Crystal	Symmetry	System	Theory	Remark	Result
hexagonal Mg2AgAl	P63/mmc	-	SevenNet-l3i5 (machine-learned potential)	-	elastic constant C44 9.41 GPa; isotropic Poisson ratio (VRH) 0.383; speed of sound (longitudinal, polycrystalline) 4.224 km s⁻¹; transverse elastic wave velocity in the polycrystal 1.839 km s⁻¹; θD^el 228.4 K
tetragonal Ti8Mn3Ag	P4/mmm	-	DFT-r2SCAN	-	crystallographic density Dx 5.990 g/cm3; average nearest-neighbor distance 2.615 Å; a 3.002 Å; c lattice constant 20.16 Å; ⟨dNN⟩ (Mn site, 8-fold coordination) 2.549 Å
rhombohedral PtIn2GeO6	R3	-	DFT-HSE06	-	formation enthalpy -1.09 eV atom⁻¹
orthorhombic ordered Cs2AgP0.5As0.5	Amm2	-0.8% biaxial strain in the (100) plane	DFT-HSE06	-	calculated energy gap 1.65 eV
Ba2FeO5	I4mm	spins 120° spiral	DFT-PBEsol	doubtful: the average over energy may be far from the value at the Fermi level itself, and can even change the other way	density of electronic states g(E) within roughly 0.4 eV on either side of the Fermi level 0.450 states/eV per atom
monoclinic La2YCu3O6	C2/m	+1.5% biaxial strain in the (001) plane	DFT-PBEsol	doubtful	direction-averaged hole mass mh (harmonic mean) 1.858 m₀
cubic AgBC4As4	P-43m	-	DFT-HSE06	-	V/N 31.2 Å^3/atom
InGa2Sb3N6	Amm2	-	DFT-r2SCAN	-	V/N 15.4 Å^3/atom
vacancy-ordered double perovskite Cs2TeCl6	Fm-3m	-	DFT-r2SCAN	-	isotropic Poisson ratio (VRH) 0.265; transverse elastic wave velocity in the polycrystal 1.414 km s⁻¹; θD^el 146.6 K
Cr3Pd7	C2/m	spins ferromagnetic	DFT-PBEsol	-	calculated energy gap 0.00 eV
triclinic Sn2H7N3O2	P-1	-	DD-PBE0	-	calculated smallest direct gap 5.141 eV
tetragonal Cs2SCl4Br2	I4/mmm	-	HLE16	-	relative permittivity εr (electronic contribution, averaged over directions) 2.839; directionally averaged long-wavelength refractive index 1.685; birefringence n∥ − n⊥ relative to the optic axis 0.098